Computed values

compound; symmetry; method; remark; result
Bi2 O1 Se2; Cmc21, No. 36; r2SCAN shifted to the HSE06 gap+SOC; -; "n(0) 3.75; high-frequency dielectric constant 14.1; refractive index n (λ = 589 nm) 4.63; zero-frequency electronic birefringence Δn(0) 0.411; birefringence at a wavelength of 589 nm 1.043; direct absorption onset at α = 1 μm⁻¹ 1.23 eV"
Cs1 O3 P1; Pnma, No. 62; r²SCAN; -; "b-axis hole mass mh,b 5.8 mₑ; mh* (∥ c) 9.3 mₑ; a-axis hole effective mass 9.5 mₑ"
Au2 Ca3 Pt1; Cmmm, No. 65; r²SCAN; -; "C44 29.6 GPa; C55 29.6 GPa; C66 22.7 GPa"
Rh6 Ti1 Zn5; Cmmm, No. 65; r²SCAN; -; "ε′(633 nm) 3.2; imaginary relative permittivity (2nk) at 633 nm 20"
La2PBr2; P-3m1; r2SCAN+rVV10; metallic, and in good metals electrons carry most of the heat; "ratio of bulk to shear moduli (K/G) 1.87; longitudinal wave speed cL 3.22 km/s; S-wave velocity VS 1.80 km/s; mean sound speed 2.00 km/s; T_Debye 189 K; minimum lattice thermal conductivity 0.38 W/(m·K)"
Ga1 Mg1 Sn1; I4mm, No. 107; r²SCAN; -; "Ga 4s partial density of states at the Fermi level per eV per Ga atom 0.10; Ga 4p partial density of states at the Fermi level per eV per Ga atom 0.41; Sn 5s partial density of states at the Fermi level per eV per Sn atom 0.088; Sn 5p partial density of states at the Fermi level per eV per Sn atom 0.42"
Ti3Mo2Zn; Cmmm; r²SCAN; -; volume 15.6 Å3/atom
O12 P4 Sn1; Pbcn, No. 60; r²SCAN; -; CBM effective mass 0.82 mₑ
Ba1 Cu1 La1 Se3; Pnma, No. 62; r2SCAN+rVV10; -; "Ba-site Vzz 2.15 ×10²¹ V/m²; quadrupole asymmetry parameter for barium 0.83; absolute value of eQV_zz/h at the barium nucleus 12.3 MHz; highest nuclear quadrupole resonance frequency of barium 6.81 MHz; La-site Vzz -3.28 ×10²¹ V/m²; quadrupole asymmetry parameter for lanthanum 0.75"
Ca1 Po2 Sr1; R-3m, No. 166; r2SCAN+SOC; -; r2SCAN band gap with spin-orbit coupling 1.07 eV
As1 Co1 N1 Sr2; P4/mmm, No. 123; r²SCAN; -; "ħω_p 2.89 eV; RMS Fermi velocity 3.19 ×10⁵ m/s; figure of merit ρ0λ 25.1 ×10⁻¹⁶ Ω m²; smallest intraband plasma frequency 1.87 eV; highest plasma frequency ωp in any direction 4.25 eV; ρλ product along the best axis 20.6 ×10⁻¹⁶ Ω m²"
Cd1 Ce1 Te3 Tl1; Cmcm, No. 63; r2SCAN+rVV10; -; "shortest Cd–Te bond length 2.80 Å; shortest Ce–Te bond length 3.20 Å; shortest Tl–Te bond length 3.51 Å"
As2 Ca1 Cu1 Sr1; Cmc21, No. 36; r²SCAN; -; density of states at the Fermi energy 0.56 per eV per atom
Cr1 Ni2 Te3; P21/m, No. 11; r2SCAN+rVV10; -; "Te 5p PDOS per atom integrated over occupied states 4.3; occupied Te 5p band centre relative to EF -3.43 eV"
Cs3 Mn3 O16 V4; P-1, No. 2; r2SCAN+U; -; "C11 85.2 GPa; C12 27.0 GPa; C13 17.6 GPa; C22 108 GPa; C23 20.7 GPa; C33 50.0 GPa"
S1 V1; P-6m2, No. 187; r2SCAN+SOC; -; "orbital contribution to the V magnetic moment with spins oriented along the c axis -0.004 Bohr magnetons; μ_orb of V (spins ∥ b) -0.004 Bohr magnetons"
Cu1 Pd5 Sc6; Immm, No. 71; r²SCAN; -; "C44 44.9 GPa; C55 30.7 GPa; C66 45.2 GPa"
C11H13BrO2Se; Cc, No. 9; r2SCAN+rVV10; -; "avg. Bader vol. (C) 9.3 Å^3; avg. Bader vol. (H) 6.4 Å^3; avg. Bader vol. (O) 13.8 Å^3; avg. Bader vol. (Se) 32.5 Å^3; avg. Bader vol. (Br) 37.4 Å^3"
CrV2O6; Pc; r2SCAN+U; -; "C44 117 GPa; C55 118 GPa; C66 37.5 GPa; C15 1.1 GPa; C25 2.5 GPa; C35 -4.8 GPa"
Fe1 H1 Li1 O5 P1; P-1, No. 2; r2SCAN+U; -; "calculated volume deformation potential of the minimum direct band gap -0.96 eV; d(log moment)/d(log volume) 0.04; bulk modulus 93.6 GPa"
Cs2 Cu2 Te4 Zr1; C222, No. 21; r2SCAN+rVV10; -; "b-axis hole mass mh,b 0.60 mₑ; mh* (∥ c) 1.7 mₑ; a-axis hole effective mass 1.8 mₑ"
ZnPt(NH3)4(C2O4)2·4H2O; Immm, No. 71; r2SCAN+SOC; -; "valence-band spin splitting 0.00 meV; α (VB spin splitting) 0.00 eV Å; SOC-induced conduction-band spin splitting 0.00 meV; conduction-band spin-splitting constant α 0.00 eV Å"
Al1 Pd1 Sr1; Pbcm, No. 57; r²SCAN; -; "interband contribution to ε2 at 3 eV 6.2; interband contribution to ε2 at 5 eV 4.9"
Co3 Cr1 La4 O12; P-1, No. 2; r2SCAN+U; -; "depth of the opposite-spin VBM below the overall VBM 0.76 eV; opposite-spin CBM relative to the overall CBM 0.05 eV"